Computed values

With r²SCAN+rVV10, we obtain for a C atom (bonded to 3 H and C; C-C 1.52 Å) of intact adsorbed Hf(NEtMe)4 on (101) face of alpha-cristobalite (SiO2) bearing 4.9 fluorine atoms per square nanometer (coverage 0.61 × 10¹⁴ cm⁻²) a bond length C-H of 1.09 Å and a height above the adsorbate-free surface's top heavy atom of 1.0 Å. Calculations on Ga transport along the coincidence interface of Cu(111) with β-Si3N4(0001) (commensurate 9:1 interface supercell, rotated 0°, Si3N4 strained -0.3%/-0.3%) with RPBE (remark: the same calculation in r2SCAN missed its lab check; an idealized interface) yield an activation energy including any defect formation (along [-101]) of 1.49 eV, an activation energy including any defect formation (along [1-21]) of 1.49 eV, an activation energy in the easiest direction minus the bulk's of -0.13 eV and an activation energy in the easiest direction minus the bulk's, plus the segregation energy of -0.28 eV. Calculations on an interstitial H atom complexed with La on the Zr site in ordered Hf0.5Zr0.5O2 (Pc) (polar orthorhombic phase, Hf and Zr in alternate (001) planes, charge +1, spin 1/2, about C1 symmetry, nucleus: Hf with 7 O at 2.01 to 2.28 Å, 4.01 Å from the atom with the most spin) with HSE06 (remark: a lower, rearranged state exists; the isotropic part lacks core polarization) yield a principal ¹⁷⁷Hf hyperfine value (smallest in size) of 11.3 MHz, a principal ¹⁷⁷Hf hyperfine value (middle in size) of 11.7 MHz and a principal ¹⁷⁷Hf hyperfine value (largest in size) of 26.5 MHz. With r²SCAN+rVV10, we obtain for a C atom (in C3H10AlN2O; bonded to 3 H and C; one of 2 alike) of the adsorbed product of the step N-AlMe(OiPr)* + N2H4 → N-Al(OiPr)(NHNH2)* + CH4 (earlier: AlMe2(OiPr) monomer binds at N-H and loses Me as CH4) on (10-10)-oriented AlN whose outermost Al atoms each carry one NH2 and whose outermost N atoms each carry one H (coverage 1.08 × 10¹⁴ cm⁻²) (remark: the product may have lower forms) a bond length C-H of 1.09 Å, a bond length C-C of 1.53 Å and a height above the adsorbate-free surface's top heavy atom of 2.3 Å. Calculations on polar orthorhombic Hf0.5Zr0.5O2 (space group 29) with cation-site Ba at 6.25% and compensating O vacancies on 3.12% of the O sublattice ((001) film biaxially strained by +2%, one Hf15Zr15Ba2O62 SQS, P reversal in 32 f.u., lowest path found, path unconstrained) with PBEsol (remark: not checked against measurements) yield a switching barrier of 29.6 meV per formula unit. With rev-vdW-DF2, we obtain for the band of the Ga-C stretch of CH3 bonded to Ga (one mode per cell) at the reacting site before the step AlMe2* → AlMe* + Me* (earlier: AlMe3 monomer dissociates at its bond to Me) on bare a-InGaZnO4 (slab model with a cell area of 1.2 nm²) (remark: such values missed their lab check in r2SCAN+rVV10; one small patch, and a learned potential made the glass) a harmonic wavenumber of 564 cm-1. With rev-vdW-DF2, we obtain for an ordered monolayer of the thiol C6H6S (R-SH → RS* + ½ H2, R = phenyl) on bare CoSi2(111), ending in a Si-Co-Si trilayer (4.1 × 10¹⁴ molecules/cm², 2 per cell) (remark: this kind of calculation missed its lab check) a monolayer thickness (from the uncoated surface's top atom to the molecules', not counting H) of 5.1 Å. With DD-r²SCAN + one-dimensional multiphonon theory with HSE06 coupling, we obtain for Sc on Ga's site next to interstitial N in wurtzite GaN (P63mc) (net spin 1 μB at charge 0 and 0 μB at charge -1) (remark: other routes probably dominate; depends on where the coupling is taken; such values missed their lab check badly, and real capture can be far faster) a direct multiphonon capture cross-section at 300 K (hole capture at charge -1) of 1.4e-22 cm². Calculations on Si on Hf's site next to interstitial Li in monoclinic HfO2 (P21/c) (charge 0, spin 1/2, about C1 symmetry, nucleus: O with 1 Si at 1.64 Å and 2 Hf at 2.10 to 2.19 Å, 1.64 Å from the atom with the most spin) with r²SCAN on HSE06 geometries (remark: this charge is never the stable one) yield a quadrupole coupling eQVzz/h of ¹⁷O of -2.91 MHz and a net spin on the atom (in its Voronoi cell) of 0.052 electrons. With r²SCAN+rVV10//rev-vdW-DF2, we obtain for the reaction Ni(cyclo[CCHCHCHCH])(CH2CHCH2)* → Ni(CH2CHCH2)* + cyclo[CCHCHCHCH]* on Al-terminated NiAl(100) (remark: this method puts whole depositions too far uphill; an adsorbate's ring lies on the surface, and has nearly left its metal) a reaction energy (each species adsorbed separately) of -0.47 eV. With r2SCAN, we obtain for a (100) slab of Si2N2O (disilicon dinitride oxide) (Cmc21) (sinoite structure, axes c < b < a, 17.8 Å slab, a cut that shares one atomic plane's atoms between the two sides, with O outermost on both sides, reconstructed in a cell of 7.33 × 7.33 Å at 97°, on one of the slab's two faces, for the N atom 1.26 Å below the outermost atom) (remark: may depend on the slab's thickness; the clean faces are a reconstruction, which may need heat to form; the slab may have begun to change phase, so it may depend on the thickness) a Bader charge of -2.29 e and a shortest N-Si distance of 1.749 Å. Calculations on substitutional Ru on Co sites at the CoSi(001)/TiN(111) interface (B20 CoSi, Ti-terminated TiN) (one impurity atom per 1.15 nm², near-coincidence match of 6:15 surface cells, in-plane rotation 0°, misfit accommodated by straining TiN 1.5% and -2.4%) with PBEsol (remark: the same calculation in r2SCAN missed its lab check; an idealized interface, with no sites tried inside the TiN; the interface was relaxed in a higher electronic state; the conductor would break within itself first) yield a Rice-Wang change in the work of separation per solute atom (negative if embrittling) (solute on the CoSi fracture surface) of 0.34 eV. With HSE06, we obtain for antisite B on the N sublattice in h-boron nitride (P63/mmc) (net spin moment: 0 μB for charge 0, 1 μB for charge -1) (remark: such values missed their lab check) an emission width at 0 K (electron capture at charge 0) of 0.43 eV and an emission width at 0 K (hole capture at charge -1) of 0.45 eV. With r²SCAN+rVV10, we obtain for tetragonal (P42/nmc) HfO2 with La on 12.5% of the cation sites and compensating vacancies on 3.12% of the O sites, with the dopants filling adjacent cation planes in turn, normal to the polar phase's c axis (stress-free, Hf28La4O62 cell) (remark: the tetragonal cell is distorted, and is tetragonal only on average; the cell is held, and may deform if free; the atoms moved further after the cell was relaxed, which leaves some stress) an effective polar phonon frequency of 211 cm-1. With transition-state theory on r²SCAN+rVV10, we obtain for the reaction Si-O + HCl → Si-Cl + H-O of one molecule with one Si-O bond in Si44O66 model of amorphous SiOₓ with x = 1.5 (for one 1.63 Å Si–O bond selected for low product energy, attacked Si coordinated by 4 O, leaving O by 2 Si, Si–O–Si angle 153°) (remark: not checked against measurements; the glass is a bond-switching model; no tunnelling or back reaction) a log10 of the prefactor in s⁻¹ (including the zero-point term, 900 °C) of 12.4. With r²SCAN with semicore states, we obtain for a Zn atom (bonded to 5 O at 1.98 to 2.17 Å) in amorphous In-Ga-Zn-O (In:Ga:Zn = 3:1:1) (pristine, quenched model 7) (remark: such values missed their lab check; a learned potential made the glass) a quadrupole coupling C_Q of ⁶⁷Zn of 24.4 MHz. With r²SCAN ΔSCF on r²SCAN+rVV10 geometries, we obtain for a surface Mo atom (bonded to 2 H and 10 Mo; level with the adsorbate-free surface's top heavy atom) beside reacted SiH3 (split into SiH (on Mo) and 2 × H (on Mo)) on uncovered (110) face of molybdenum (coverage 0.89 × 10¹⁴ cm⁻²) (remark: its lab check passed, but had no case like this; other products may be lower) a core-level Mo 3d5/2 binding energy (from the Fermi level, calibrated to one measured line) of 227.83 eV, a core-level Mo 3d5/2 binding-energy shift (relative to the substrate's own line) of -0.06 eV, an initial-state part of the Mo 3d5/2 shift (relative to the substrate's own line) of 0.04 eV and a final-state (screening) part of the Mo 3d5/2 shift (relative to the substrate's own line) of -0.10 eV. With HSE06 on r²SCAN geometries, we obtain for a Ga atom (bonded to 5 O; to 4 O without the defect; 2.67 Å from the defect) at interstitial H (charge +1; as a hydroxyl; nearest metals Ga at 2.2 Å, Ga at 2.4 Å, Ga at 2.7 Å, Ga at 2.7 Å and Ga at 2.8 Å) in a-InGaO (In:Ga = 1:2) (remark: such values missed their lab check; a learned potential made the glass; includes a lasting rearrangement of the glass) a quadrupole coupling C_Q of ⁷¹Ga of 26.1 MHz. With rev-vdW-DF2, we obtain for SiF3* dissociation to SiF2* + F* at the (100) surface of rhodium (remark: not checked against measurements) a reaction energy (each species adsorbed separately) of 0.69 eV. With PBE0-D3(BJ)//ωB97X-D3(BJ), we obtain for the protolytic elimination of HCl from VOCl3 + CH3OH to form VO(CH3O)Cl2 in the gas phase (remark: the same calculation in ωB97M-V missed its lab check on activation energies) an activation enthalpy at 298 K (from separated reactants, singlet path) of 29.5 kJ/mol. With harmonic transition-state theory on optB88-vdW//rev-vdW-DF2, we obtain for the reaction RuCl2(CO)3* → RuCl(CO)3* + Cl* on Ru/Si-terminated CsCl-type RuSi(110) precovered with 14.4 Si per nm² (0.97 nm² cell) (remark: the same calculation in rev-vdW-DF2 missed its lab check on clean surfaces' barriers; the surface itself rearranges; may be too fast, as any rise to the separated fragments isn't counted) a log10 of the forward rate constant in s⁻¹ (200 °C) of 6.5, a log10 of the forward rate constant in s⁻¹ (300 °C) of 7.6, a log10 of the forward rate constant in s⁻¹ (400 °C) of 8.4 and a log10 of the reaction probability per collision from the gas (300 °C) of 0.0. With r²SCAN+rVV10//rev-vdW-DF2, we obtain for Al(CH3)3Cl* dissociation to Al(CH3)2Cl* + CH3* on Ni2Al3(10-11)-Al (remark: this method puts whole depositions too far uphill) a reaction energy (each species adsorbed separately) of -0.82 eV. Calculations on substitutional N on an O site near the amorphous HfO2/amorphous InGa3Zn2O8 interface (1.9 Å into the amorphous HfO2 from interface 1, at a site bonded to 3 Hf + 1 Zn, Fermi level at the VBM of amorphous InGa3Zn2O8, against N2 molecules and O2 molecules) with HISS (remark: one site in one model; includes a wider rearrangement of the stack; not checked against measurements) yield a formation energy (charge +2) of -0.94 eV and a formation energy (charge +1) of 1.76 eV. Calculations on the reaction Ru(Me-amd)2(CO)2* → Ru(Me-amd)(CO)2* + Me-amd* on Al-terminated RuAl(100) precovered with 14.9 Al per nm² (1.61 nm² cell, Me-amd: N,N'-dimethylacetamidinate) with harmonic transition-state theory on optB88-vdW//rev-vdW-DF2 (remark: the same calculation in rev-vdW-DF2 missed its lab check on clean surfaces' barriers; the surface itself rearranges; the layer is metastable; DFT didn't follow the whole path; may be too fast, as any rise to the separated fragments isn't counted) yield a log10 of the forward rate constant in s⁻¹ (200 °C) of 6.2, a log10 of the forward rate constant in s⁻¹ (300 °C) of 7.1, a log10 of the forward rate constant in s⁻¹ (400 °C) of 7.8 and a log10 of the reaction probability per collision from the gas (300 °C) of 0.0. Calculations on an In atom (bonded to 6 O; 2.74 Å from the defect) at interstitial H (charge +1; as a hydroxyl; nearest metals Ga at 2.5 Å, In at 2.6 Å, Ga at 2.6 Å, In at 2.7 Å and In at 2.8 Å) in amorphous In-Ga-Zn-O (In:Ga:Zn = 3:2:1) with HSE06 on r²SCAN geometries (remark: such values missed their lab check, which had only other elements; a learned potential made the glass) yield a quadrupole coupling C_Q of ¹¹⁵In of 208 MHz. With B3LYP-D4/C-PCM, we obtain for the intermediate in the aqueous oxidation of the Si-Ge bond of SiH2-Ge on an edge of a ten-atom cage cut from silicon and capped with H, as on a (100) face, with Si elsewhere (a cluster model of SiGe) by H2O2 (3 further explicit waters, etchant at 1 mol/L, multistep oxidation; at this point: adduct) a Si-Ge distance (bond to the leaving group) of 2.555 Å, a Si-O distance (new bond) of 1.926 Å and an angle between the new bond and the bond to the leaving group of 169 degrees. With r2SCAN, we obtain for Al on the Zn site complexed with Ag on the Zn site in wurtzite zinc oxide (P63mc) (q = 0) (remark: such values missed their lab check) an initial-state O 1s binding-energy shift from the perfect crystal (one atom 1.2 Å from the defect's centre) of -0.20 eV, an initial-state O 1s binding-energy shift from the perfect crystal (one atom 2.4 Å from the defect's centre) of 0.43 eV, an initial-state O 1s binding-energy shift from the perfect crystal (one atom 2.5 Å from the defect's centre) of 0.42 eV, an initial-state O 1s binding-energy shift from the perfect crystal (one atom 2.8 Å from the defect's centre, the lower in value of 2 sorts there) of -0.58 eV, an initial-state O 1s binding-energy shift from the perfect crystal (one atom 2.8 Å from the defect's centre, the higher in value of 2 sorts there) of -0.49 eV and an initial-state O 1s binding-energy shift from the perfect crystal (one atom 3.3 Å from the defect's centre) of 0.37 eV. With harmonic transition-state theory on r²SCAN+rVV10//rev-vdW-DF2, we obtain for the reaction Hf(N(CH3)2)3(Cp)* → Hf(N(CH3)2)2(Cp)* + N(CH3)2* on Hf/N-terminated HfN(100) (remark: the same calculation in rev-vdW-DF2 missed its lab check on barriers; only an estimate, as no saddle converged) a log10 of the forward rate constant in s⁻¹ (200 °C) of 12.4, a log10 of the forward rate constant in s⁻¹ (300 °C) of 12.4, a log10 of the forward rate constant in s⁻¹ (400 °C) of 12.3, a log10 of the backward rate constant in s⁻¹ (300 °C, per site at unit coverages) of 0.8 and a log10 of the reaction probability per collision from the gas (300 °C) of 0.0. Calculations on an O vacancy in the near-interface region of SiO2 on polar-face 4H-SiC (5.2 Å into the amorphous SiO2 from interface 1, the Si face, (0001), of 4H-SiC against SiO2, total charge +1, reaction: Si-H-Si → Si-Si + H on a nearby anion) with HSE06 + transition-state theory with a kT/h prefactor (remark: one path at one site in one model; the products have a lower arrangement; not checked against measurements) yield a log10 of the zero-point-corrected reverse rate per second (at 125 °C) of -3.8 and a log10 of the zero-point-corrected reverse rate per second (at 400 °C) of 3.2. With PBEsol ΔSCF on r²SCAN+rVV10 geometries, we obtain for a surface Ag atom (bonded to 9 Ag, and to O of the adsorbate; level with the adsorbate-free surface's top heavy atom; one of 3 alike) beside the adsorbed product of the step H2O → OH* + H* (H2O dissociates at a bond to H) on uncovered (111) face of silver (coverage 0.87 × 10¹⁴ cm⁻²) (remark: the product may have lower forms) a core-level Ag 3d5/2 binding energy (from the Fermi level, calibrated to one measured line) of 367.94 eV and a core-level Ag 3d5/2 binding-energy shift (relative to the substrate's own line) of -0.38 eV. Calculations on a surface Ta atom (bonded to 10 Ta, and to Cl of the adsorbate; level with the adsorbate-free surface's top heavy atom; one of 4 alike) beside the adsorbed product of the step HfCl4 → HfCl3* + Cl* on uncovered (110) face of tantalum (coverage 0.81 × 10¹⁴ cm⁻²) with r²SCAN on r²SCAN+rVV10 geometries (remark: the product may have lower forms) yield a Bader charge of Ta (ground state) of 0.07 e and a Bader charge of Ta (with the core hole, counting its charge) of -0.62 e. With RPBE on r²SCAN geometries, we obtain for V on W's site in amorphous W4N (mean over sites) (remark: not checked against measurements; a learned potential made the glass; some hops differ from the host atom's; sites were chosen for an easy hop of the host's atom) a binding energy to a neighbouring W vacancy (positive if they attract) of -0.08 eV and an activation energy of the vacancy hop relative to W's own (barrier difference less binding) of -0.04 eV.